Simulation summary

- trigonal Ti<sub>4</sub>NbSn<sub>3</sub> (P-31m, trigonal): r²SCAN mass per unit volume 6.89 g/cc, energy relative to the most stable decomposition products 35 meV per atom, atomization energy per atom 4.71 eV per atom, density of states at the Fermi level 0.73 per eV per atom